Calculated properties

When the point defect N(O) (next to 1 Ga and 1 Si) in catangasite (Ca3Ga3Si2TaO14) (1 out of 28) is calculated with r2SCAN+D3(BJ), the net magnetic moment of the simulation cell (spin only) is 1 μ_B and the max. atomic spin moment m_s is 0.606 μ_B.
We ran GGA-PBEsol on the point defect F(O) in Ca4IrO6 in R-3c (1 out of 24) and found that its net magnetic moment of the simulation cell (spin only) is 3 μ_B and its max. atomic spin moment m_s is 0.425 μ_B.
When the point defect O(F) (site 3 of 3) in VB2F8 in C2/m (6.25% O substitution) is calculated with rVV10, the net magnetic moment of the simulation cell (spin only) is 5 μ_B and the max. atomic spin moment m_s is 2.370 μ_B.
When the point defect Sr(Zr) in m-ZrO2 (1 out of 8) is calculated with GGA-PBEsol, the net magnetic moment of the simulation cell (spin only) is 2 μ_B and the max. atomic spin moment m_s is 0.413 μ_B.
When the neutral point defect Vac(Pt) (site 1 of 4) in Mn2Pt9Pd in P4/mmm (48-site supercell) is calculated with BEEF-vdW (remark: doubtful), the net magnetic moment of the simulation cell (spin only) is 37.38 μ_B.
When the point defect Sc(Mg) in chalcopyrite MgSiAs2 in I-42d (1 out of 16) is calculated with GGA-PBEsol (remark: doubtful: the moment doesn't fit the electron count, so bands are partly filled on this k-mesh), the net magnetic moment of the simulation cell (spin only) is 0.750 μ_B and the max. atomic spin moment m_s is 0.301 μ_B.
We ran GGA-PBEsol on the point defect Sb(S) (site 1 of 3) in hexagonal Ga2S3 in P61 (1 out of 18) (remark: doubtful) and found that its net magnetic moment of the simulation cell (spin only) is 0.117 μ_B and its max. atomic spin moment m_s is 0.027 μ_B.
We ran GGA-PBEsol on the point defect Mn(Hf) in ordered Hf0.5Ti0.5Rh3 in P4/mmm (1 out of 4) (remark: doubtful) and found that its net magnetic moment of the simulation cell (spin only) is 1.302 μ_B.
When a neutral W-on-Te antisite in WMo2S5Te in P3m1 (36-atom cell) is calculated with r2SCAN+rVV10, the net magnetic moment of the simulation cell (spin only) is 2 μ_B and the max. atomic spin moment m_s is 1.190 μ_B.
When the neutral point defect Vac(As) in ordered Ga0.75Al0.25P0.5As0.5 in Fmm2 (32-site supercell) is calculated with optB88-vdW (remark: doubtful), the net magnetic moment of the simulation cell (spin only) is 0.497 μ_B and the max. atomic spin moment m_s is 0.058 μ_B.
We ran mTASK on the neutral point defect Be(i) in SrBeSbH in P3m1 (72-site supercell) (remark: doubtful) and found that its net magnetic moment of the simulation cell (spin only) is 1.958 μ_B.
We ran GGA-PBEsol on the neutral point defect Vac(O) (site 1 of 4) in UCu2P2O10 in C2/m (30-site supercell) and found that its net magnetic moment of the simulation cell (spin only) is 0.000 μ_B and its max. atomic spin moment m_s is 0.589 μ_B.
When the point defect Ni(In) (site 1 of 2) in bixbyite In2O3 in Ia-3 (1 out of 16) is calculated with vdW-DF-cx, the net magnetic moment of the simulation cell (spin only) is 1 μ_B and the max. atomic spin moment m_s is 0.775 μ_B.
When a neutral S vacancy (site 2 of 2) in Pb4S3Se in R-3m (32-atom cell) is calculated with DFT-LDA, the net magnetic moment of the simulation cell (spin only) is 0.000 μ_B and the max. atomic spin moment m_s is 0.000 μ_B.
When the point defect Cr(Ga) in delafossite AgGaO2 in R-3m (25% Cr substitution) is calculated with mBJ, the net magnetic moment of the simulation cell (spin only) is 3 μ_B and the max. atomic spin moment m_s is 2.764 μ_B.
When a neutral As vacancy (next to 1 B and 3 Ga) in GaBAs2 in P3m1 (36-atom cell) is calculated with DFT-LDA (remark: doubtful), the net magnetic moment of the simulation cell (spin only) is 0.250 μ_B and the max. atomic spin moment m_s is 0.229 μ_B.
When the point defect Sb(S) in ordered W0.5Mo0.5S0.5Se1.5 in Pmm2 (1 out of 8) is calculated with mBEEF (remark: doubtful), the net magnetic moment of the simulation cell (spin only) is 0.251 μ_B and the max. atomic spin moment m_s is 0.060 μ_B.
We ran DFT-LDA on the point defect Sb(Se) (next to 4 Cd) in ordered Mg0.2Cd0.8Se in I-4 (1 out of 15) (remark: doubtful: the moment doesn't fit the electron count, so bands are partly filled on this k-mesh) and found that its net magnetic moment of the simulation cell (spin only) is 0.642 μ_B and its max. atomic spin moment m_s is 0.123 μ_B.
When Zn13Fe2S6Se9 in P1 (dopants close together) is calculated with PBEsol+SOC, the net magnetic moment of the simulation cell (spin only) is 7.997 μ_B, the max. atomic spin moment m_s is 3.322 μ_B and the magnitude of the largest atomic orbital magnetic moment is 0.129 μ_B.
When the point defect Bi(Te) (site 1 of 3) in ordered MoS1.25Te0.75 in Pm (1 out of 6) is calculated with rev-vdW-DF2 (remark: doubtful: the moment doesn't fit the electron count, so bands are partly filled on this k-mesh), the net magnetic moment of the simulation cell (spin only) is 0.809 μ_B and the max. atomic spin moment m_s is 0.190 μ_B.
We ran GGA-PBEsol on the point defect Ce(Sr) (4-fold site) in SrHfO3 in Cmcm (1 out of 8) (remark: doubtful) and found that its net magnetic moment of the simulation cell (spin only) is 1.304 μ_B and its max. atomic spin moment m_s is 1.109 μ_B.
When Te substituting for Bi (site 1 of 2) in NaScBi2O6 in R3 (25% Te) is calculated with r²SCAN (remark: doubtful), the net magnetic moment of the simulation cell (spin only) is 1 μ_B and the max. atomic spin moment m_s is 0.151 μ_B.
When the neutral point defect F(i) in B2PSb in R3m (32-site supercell) is calculated with HSE (remark: doubtful), the net magnetic moment of the simulation cell (spin only) is 0.500 μ_B and the max. atomic spin moment m_s is 0.032 μ_B.
When the point defect Lu(Zr) in ZrS3 in P21/m (1 out of 8) is calculated with DFT-LDA (remark: doubtful), the net magnetic moment of the simulation cell (spin only) is 0.001 μ_B and the max. atomic spin moment m_s is 0.000 μ_B.
When P substituting for Se (5-fold site) in RbKFe2Se4 in C2 (1 in 16) is calculated with B1WC, the net magnetic moment of the simulation cell (spin only) is 1 μ_B and the max. atomic spin moment m_s is 3.455 μ_B.
We ran r2SCAN+rVV10 on In substituting for Ge in KGeH3 in P21/m (1 in 6) and found that its net magnetic moment of the simulation cell (spin only) is 1 μ_B and its max. atomic spin moment m_s is 0.035 μ_B.
When the point defect Co(Cu) in NaCuZrS3 in Cmcm (1 out of 6) is calculated with M11, the net magnetic moment of the simulation cell (spin only) is 2 μ_B and the max. atomic spin moment m_s is 2.022 μ_B.
We ran r2SCAN+D3(BJ)-ATM on the point defect Ge(As) in a sheet of AsP (25% Ge substitution) (remark: doubtful) and found that its net magnetic moment of the simulation cell (spin only) is 0.440 μ_B and its max. atomic spin moment m_s is 0.098 μ_B.
We ran r²SCAN on the point defect Sr(K) (site 2 of 2) in CsK2InCl6 in R3 (1 out of 6) and found that its net magnetic moment of the simulation cell (spin only) is 1 μ_B and its max. atomic spin moment m_s is 0.359 μ_B.
We ran TASK on the point defect Au(In) in delafossite CuInO2 (1 out of 7) and found that its net magnetic moment of the simulation cell (spin only) is 2 μ_B and its max. atomic spin moment m_s is 0.728 μ_B.
We ran r2SCAN+rVV10 on the neutral point defect Vac(Fe) in FeAlF6 in P-31c (48-site supercell) and found that its net magnetic moment of the simulation cell (spin only) is 28 μ_B and its max. atomic spin moment m_s is 4.201 μ_B.
We ran vdW-DF2 on the neutral point defect Vac(Ge) in AgBGeO4 in I-4 (28-site supercell) and found that its net magnetic moment of the simulation cell (spin only) is 4 μ_B and its max. atomic spin moment m_s is 0.495 μ_B.